Calculated properties

| compound | space group | case | functional | remark | result |
|---|---|---|---|---|---|
| aqueous species Ce(C₄H₄O₄)(H₂O)₈⁺ | - | capped square antiprismatic, doublet, ligand bound by 1 carboxyl O; ligand, in any protonation state: succinate | B3LYP-D4/C-PCM with no outer waters | - | bond length from Ce to the ligand's carboxyl O 2.431 Å; shortest bond length from Ce to water 2.602 Å; longest bond length from Ce to water 2.654 Å |
| a-InZnO (In:Zn = 5:1) | - | O atom (bonded to 4 In; 3.90 Å from the defect) at interstitial H (charge +1; as a hydroxyl; nearest metals In at 2.7 Å, Zn at 2.7 Å, In at 2.8 Å, In at 2.9 Å and In at 3.2 Å) | r2SCAN meta-GGA | such values missed their lab check; a learned potential made the glass; includes a lasting rearrangement of the glass | quadrupole coupling C_Q of ¹⁷O -2.03 MHz; field-gradient asymmetry η 0.34 |
| aqueous oxidation of the Ge-Si bond in Ge(OH)₃-SiH₃, a cluster model of SiGe, by peracetic acid with HF | - | microsolvated by 3 additional waters, 1 M etchant with its components preassociated, oxidation via a stepwise route | ωB97M-V/C-PCM//B3LYP-D4 | this method missed its lab check; no saddle was found, so a constrained structure stands in for it | Gibbs energy of the fifth transition state relative to the separated reactants (Si-O forms, 25 °C) -25.2 kJ/mol; Gibbs energy of the seventh transition state relative to the separated reactants (Si-F breaks and H transfer, 25 °C) 8.2 kJ/mol |
| Ti2CN | I41/amd | Li migration by the vacancy mechanism, an ordered alloy, on Ti's site, paired with a vacancy of Ti | RPBE on r2SCAN geometries | not checked against measurements | solute-vacancy binding energy (positive if they attract) -0.12 eV |
| hydroxylated (0001) surface of α-Al₂O₃ with a bridging OH density of 15.3 nm⁻² | - | surface O atom (bonded to 2 Al, and to W of the adsorbate; accepting an H bond from O; level with the adsorbate-free surface's top heavy atom; one of 2 alike) beside the adsorbed product of the step O-H* + O-WF5* → (O)2WF4* + HF (earlier: WF6 binds at O-H and loses F as HF), areal coverage of 0.73 per square nanometer | PBEsol ΔSCF on r2SCAN+rVV10 geometries | its lab check passed, but had no case like this; the product may have lower forms | core-level O 1s binding energy (from the vacuum level of the adsorbate-free surface, calibrated to one measured line) 534.81 eV; core-level O 1s binding-energy shift (relative to the substrate's own line) 0.47 eV |
| cubic In₂O₃ | - | complex formed by a substitutional Mg impurity at the In site and a substitutional Ga impurity at the In site, charge 0, spin 1/2, on the In site with 6 O at a mean 2.18 Å and the In site with 6 O at a mean 2.19 Å, about C1 symmetry, nucleus: Ga with 6 O at 2.00 to 2.15 Å, part of the defect, 2.15 Å from the atom with the most spin | HSE06 hybrid DFT | a lower, rearranged state exists; the isotropic part lacks core polarization | principal ⁶⁹Ga hyperfine value (smallest in size) -44.2 MHz; principal ⁶⁹Ga hyperfine value (middle in size) -45.4 MHz; principal ⁶⁹Ga hyperfine value (largest in size) -46.7 MHz |
| zinc-blende GaAs | F-43m | As on Ga's site next to a vacancy of Ga, net spin 0 μB at charge -1 and 1 μB at charge -2 | DD-r2SCAN | such barriers missed their lab check, and real ones can be far lower | classical capture barrier from the configuration-coordinate curves (electron capture at charge -1) 0.00 eV; Marcus capture barrier (electron capture at charge -1) 0.00 eV; Marcus capture barrier (hole capture at charge -2) 1.55 eV |
| bare monoclinic WO3(001) | - | etch step *W + *OH + HCl(g) → *W-Cl + H2O(g) (HCl turning OH into H2O; once the site has reacted with 1 HCl), 1.08 nm² cell | HSE06-D3(BJ)//r2SCAN+rVV10 | not checked against measurements; a better way to the gas may need less; no saddle was found; the barrier from the intact adsorbed state is unknown | overall barrier (largest rise from any state to a later one, desorption included) 2.11 eV |
| substitutional N on an O site near the amorphous HfO₂/amorphous InGaZn₄O₇ interface | - | site in the amorphous InGaZn₄O₇ film, 0.2 Å off interface 2, bonds to 2 hafnium and 1 zinc | r2SCAN meta-GGA | one site in one model; shallow levels aren't counted; includes a wider rearrangement of the stack; a more oxidized form may be more stable | stable charge with the Fermi level at the VBM of amorphous InGaZn4O7 5 e; stable charge with the Fermi level at the CBM of amorphous InGaZn4O7 3 e |
| *CH₃CH(CH₃)OH → *CH₃CH(CH₃)O + *H on CH₃*-precovered Ru(0001), 5.9 CH₃* nm⁻² | - | periodic surface cell of 1.02 square nanometres | harmonic transition-state theory on rev-vdW-DF2 | this method missed its lab check on clean surfaces' barriers; any barrier to entering the layer is left out; may be too fast, as any rise to the separated fragments isn't counted | log10 of the reaction probability per collision from the gas (300 °C, if the layer doesn't block it) -2.4 |
| elementary step *CH₃CH₂CH₂ → *CH₃CH₂CH + *H on tetragonal-phase MoSi₂(110) with mixed Mo/Si termination | - | - | optB88-vdW//rev-vdW-DF2 | not checked against measurements | reaction energy (each species adsorbed separately) 0.05 eV |
| hydrogen-terminated Ge(001) 2×1 surface | - | band of the antisymmetric Ge-H stretch of GeH2 bonded to two Ge (2 modes per cell) at the reacting site before the step H* + H* → H2(g) (with both atoms from the first of two neighbouring top atoms that aren't dimerised (GeH-H and GeH-H); each site atom also has an outer H), slab model with a cell area of 2.6 nm² | r2SCAN+rVV10 | not checked against measurements | infrared intensity (per cell, field normal to the surface) 19 km/mol |
| (110)-oriented InP with a clean surface | - | etch step CH3F(g) → CH3 (on 1 P) + F (on 1 In) (CH3F breaking its C-F bond), in-plane supercell area: 1.47 nm2 | r2SCAN+rVV10 | - | Bader charge of the reacting In atom at the transition state 1.11 e; Bader charge of the reacting C atom at the transition state 0.14 e; Bader charge of the reacting F atom at the transition state -0.66 e |
| clean 4H-SiC(11-20) surface | - | N atom (bonded to 2 H and C, and to Si of the surface) of intact adsorbed aniline, areal coverage of 0.93 per square nanometer | r2SCAN ΔSCF on r2SCAN+rVV10 geometries | - | core-level N 1s binding energy (from the vacuum level of the adsorbate-free surface, calibrated to one measured line) 405.72 eV |
| encounter complex in the gas-phase protolytic reaction of RhCl₃ with HBr yielding RhBrCl₂ and HCl | - | 2S+1 = 1 | ωB97X-D3(BJ) | a ground state's spin is unsure | entropy at 298 K and 1 bar relative to the separated reactants -123.2 J/(mol K) |
| a-GaZnO (Ga:Zn = 1:1) | - | Zn atom (bonded to 4 O; 2.87 Å from the defect) at an O vacancy holding two H (charge 0; as two H on metals; the missing O was bonded to 2 Ga and 1 Zn; nearest metals Ga at 1.8 Å, Ga at 1.9 Å, Zn at 2.4 Å, Zn at 2.6 Å and Ga at 3.4 Å) | HSE06 on r2SCAN geometries | such values missed their lab check; a learned potential made the glass; includes a lasting rearrangement of the glass; the sign means little, as η is near 1 | quadrupole coupling C_Q of ⁶⁷Zn -37.8 MHz |
| transition state in the aqueous cleavage of the Hf-O bond of Hf(OH)3-OZr(OH)3 (a cluster model of doped or mixed HfO2) by acid hydrolysis with H3O⁺ | - | 3 further explicit waters, etchant at 1 mol/L, hydrolysis; at this point: Hf-O breaks | B3LYP-D4/C-PCM | - | magnitude of the imaginary frequency 62 cm-1 |
| amorphous phase of InGaZnO₄ (3 K/ps quench) | - | O atom (bonded to 1 In, 1 Ga and 1 Zn; to 2 In, 1 Ga and 1 Zn without the defect; 2.78 Å from the defect) at an O vacancy holding one H (charge +1; as H on metal; the missing O was bonded to 1 In, 1 Ga and 1 Zn; nearest metals Zn at 1.8 Å, In at 2.0 Å, Ga at 2.5 Å, Ga at 3.3 Å and In at 3.7 Å) | r2SCAN meta-GGA | such values missed their lab check; a learned potential made the glass | quadrupole coupling C_Q of ¹⁷O 4.55 MHz; field-gradient asymmetry η 0.87 |
| polar o-ZrO₂ with 6.25% of the cations replaced by Al, placed by filling adjacent cation planes normal to its b axis in turn, and 1.56% of the O sites vacant for compensation | - | zero stress, Zr₃₀Al₂O₆₃ supercell, lowest-energy unconstrained polarization switching path found for 32 formula units | DFT-LDA | not checked against measurements | switching barrier 4.6 meV per formula unit |
| Mo(NH₃)I₂ adsorbate on the mixed molybdenum/nitrogen termination of beta-Mo₂N(001) | - | - | r2SCAN+rVV10//rev-vdW-DF2 | the same calculation in rev-vdW-DF2 missed its lab check; some starts fell apart, so it may be short-lived | formation energy (against Mo(s), HI(g), NH3(g) and H2(g)) -4.73 eV |
| In-site P near the Al₂O₃/InP(001) interface with indium-terminated InP | - | 0.9 Å into the InP from interface 1, the upper cation-terminated (001) face of InP against Al₂O₃, site bonded to 2 O + 2 P | HSE06 hybrid DFT | one site in one model | net spin moment (charge state +2) 0.00 μB; length of the P atom's shortest bond, to O (charge state +2) 1.515 Å; intrinsic atomic orbital (IAO) charge of the P atom (charge state +2) 1.48 e |
| a-InZnO (In:Zn = 1:1) | - | O atom (bonded to 1 In and 3 Zn; 2.93 Å from the defect) at an O vacancy holding one H (charge -1; as H on metal; the missing O was bonded to 1 In and 2 Zn; nearest metals Zn at 1.8 Å, In at 2.4 Å, Zn at 2.4 Å, In at 3.4 Å and Zn at 3.7 Å) | LAK on r2SCAN geometries | such values missed their lab check; a learned potential made the glass; it may ionize in a larger cell; metals trap two of the electrons, and in HSE06 such forms are almost never as stable as charge +1 | quadrupole coupling C_Q of ¹⁷O -1.71 MHz |
| amorphous In-Ga-Zn oxide (In:Ga:Zn = 1:4:1) | - | O atom (of a hydroxyl; neighbours Ga at 2.03 Å (which has 5 O), In at 2.22 Å (6 O), In at 2.23 Å (5 O); H at 0.963 Å; 0.96 Å from the defect) at interstitial H (charge +1; as a hydroxyl; nearest metals Zn at 2.4 Å, Ga at 2.5 Å, Ga at 2.5 Å, In at 2.7 Å and In at 2.8 Å) | LAK with a full core hole on r2SCAN geometries | such values missed their lab check; a learned potential made the glass | shift of the onset of the O K-edge absorption (relative to the same atom without the defect) 2.52 eV; shift of the centroid of the O K-edge absorption (relative to the same atom without the defect) 1.05 eV |
| the reaction SiHF* → SiH* + F* on Si/Ti-terminated Ti5Si3(0001) | - | - | rev-vdW-DF2 | this method missed its lab check; the program warned about an electronic state; the barrier may be too low, as DFT didn't follow the whole path | activation barrier from the adsorbed reactant 0.18 eV |